{"compound": "Co₂TaB₄", "space_group": "Immm, orthorhombic", "method": "HSE06", "volume [Å3/atom]": 8.2}
{"compound": "Pb₄PdPt", "space_group": "P4/mmm, tetragonal", "method": "PBEsol", "remark": "without LO-TO splitting", "ω_max(Γ) [cm-1]": 122}
{"compound": "ZnSrBaO₂Br₂", "space_group": "Cm, monoclinic", "method": "PBEsol", "volume [Å3/atom]": 22.7}
{"compound": "Al₃AgTi₂", "space_group": "Cmmm, orthorhombic", "method": "HSE06", "Debye temperature (elastic) [K]": 499.1}
{"compound": "Ag₂RuZr", "space_group": "P4/mmm, tetragonal", "method": "PET-OMat-S (machine-learned potential)", "remark": "without LO-TO splitting", "ω_max(Γ) [cm-1]": 200}
{"compound": "AgPdY₂", "space_group": "P4/mmm, tetragonal", "method": "PBEsol+U+SOC", "density of states within about 0.2 eV of the Fermi energy [states/eV per atom]": 0.778}
{"compound": "Cd₅SSe₃Te", "space_group": "R3m, rhombohedral", "system": "-1.2% uniaxial strain along [11-20]", "method": "PBE0+SOC", "calculated band gap [eV]": 1.10}
{"compound": "Sc₂CuAgS₄", "space_group": "I-42m, tetragonal", "method": "r2SCAN", "elastic stiffness coefficient c13 [GPa]": 59.75, "elastic stiffness coefficient c33 [GPa]": 71.08, "elastic stiffness coefficient c44 [GPa]": 15.42, "VRH Poisson's ratio": 0.410, "polycrystalline P-wave velocity [km/s]": 4.854, "polycrystalline shear wave velocity [km/s]": 1.899}